Computed values

With vdW-DF2, we obtain for pyrrole adsorbed on Co(0001), with a full layer of H in fcc hollows (molecular adsorption, coverage 1.19 nm⁻²) (remark: not checked against measurements) an adsorption energy (negative if bound) of -0.42 eV.

With r2SCAN on r2SCAN+rVV10 geometries, we obtain for a surface W atom (bonded to 10 W, and to 2 C of the adsorbate; 0.1 Å above the adsorbate-free surface's top heavy atom; one of 2 alike) beside intact adsorbed aniline on bare (110)-oriented tungsten surface (at a coverage of 0.88/nm²) a Bader atomic charge q(W) in the electronic ground state of 0.32 e and a Bader charge of W with the core hole (hole charge included) of -0.29 e.

Calculations on the Σ5 (110)/(7-10)[001] asymmetric tilt grain boundary in diamond-cubic Si with DFT (PBEsol) (remark: from thin grains and few k-points, so it can be tenths of an eV off) yield a position of the highest occupied level relative to the bulk valence band edge of -0.06 eV and an energy of the lowest empty state relative to the bulk conduction-band edge of 0.12 eV.

Calculations on metallic rhodium (Fm-3m) (pulled along [100] under a steady isostatic pressure of 8 GPa, otherwise free to deform, stress and strain zeroed after pressurization) with r2SCAN meta-GGA (remark: run without spin, though a magnetic state lies lower at the highest stress; past the first instability in r2SCAN) yield a shortest interatomic distance d(Rh–Rh) at the highest stress for pairs that were neighbours before straining of 2.48 Å and a d_max(Rh–Rh) at peak stress over the neighbour pairs of the undeformed lattice of 3.05 Å.

Calculations on octylphosphonic acid adsorbed on bare TiN(100) (1.78 nm² cell) with rev-vdW-DF2//r2SCAN+rVV10 (remark: not checked against measurements; crowded by its periodic images; the adsorbed molecule has all but reacted) yield a molecular adsorption energy (negative if bound) of -1.81 eV.

With CCSD(T)//ωB97X-D3(BJ), we obtain for the gas-phase dissociative electron attachment e⁻ + SF2Br → SFBr⁻ + F (remark: not checked against measurements) a thermochemical threshold Eth(0 K) of 0.07 eV.

Calculations on a Zn atom (bonded to 4 O at 1.93 to 2.02 Å) in amorphous indium gallium zinc oxide with an atomic ratio of In:Ga:Zn = 5:1:6 (no defects, quench #3) with r2SCAN meta-GGA (remark: such values missed their lab check; a learned potential made the glass) yield a ⁶⁷Zn quadrupole coupling constant (C_Q) of 14.6 MHz and a ηQ of 0.47.

Calculations on the gas-phase ion-pair formation e⁻ + GaH2F → GaHF⁺ + H⁻ + e⁻ with B2GP-PLYP-D3(BJ)//ωB97X-D3(BJ) (remark: not checked against measurements) yield a thermochemical threshold Eth(0 K) of 10.67 eV.

Calculations on the 180° polarization domain wall on (10-10) in wurtzite-structure CdSe (IDB* zigzag inversion domain boundary, -3% biaxial strain perpendicular to the c axis) with DFT (PBEsol) (remark: not checked against measurements) yield a domain-wall energy of 114.4 mJ/m², an activation energy per unit area for moving the entire domain wall one step of 239.1 mJ/m² and a change in polarization across the domain wall of 108.5 μC cm⁻².

With ωB97M-V//r2SCAN+rVV10, we obtain for the reaction NH2* + EtSH → SEt* + NH3 (EtSH = ethanethiol) on NH2/NH-terminated amorphous Si3N4 (4.3 NH2/nm², 4.3 NH/nm²) (1.16 nm² surface unit cell) (remark: r2SCAN+rVV10 missed its lab check on barriers; its edge-sharing tetrahedra may be unusually reactive; one patch of a glass that a learned potential made; the slab has a lower form) an ETS − EIS, with the adsorbed state as initial state (IS) of 1.12 eV and an apparent activation energy relative to the separated reactants of 0.48 eV.

Calculations on the reaction H2* + Br* → HBr* + H* on Si-terminated hexagonal MoSi2(10-11) with harmonic transition-state theory on optB88-vdW//rev-vdW-DF2 (remark: the same calculation in rev-vdW-DF2 missed its lab check on barriers; the surface itself rearranges; DFT didn't follow the whole path) yield a log10 of the forward rate constant in site⁻¹ s⁻¹ at 200 °C and unit coverages of -3.0, a log10 of the forward rate constant in site⁻¹ s⁻¹ at 300 °C and unit coverages of -0.8 and a log10 of the forward rate constant in site⁻¹ s⁻¹ at 400 °C and unit coverages of 0.8.

Calculations on the aqueous cleavage of the Ge-O bond of Ge(OH)3-OSi(OH)3 (a cluster model of SiGe's oxide) by acid hydrolysis with H3O⁺ (3 further explicit waters, etchant at 1 mol/L, associative path) with ωB97M-V/C-PCM//B3LYP-D4 (remark: this method missed its lab check; the change with temperature is unreliable; probably too high, as the hydronium must stay beside the bond) yield a log10 of the reaction rate per bond in 1/s from the Eyring equation at 80 °C with 1 M etchant of 0.1 and a log10 of the reaction rate per bond in 1/s from the Eyring equation at 160 °C with 1 M etchant of 0.2.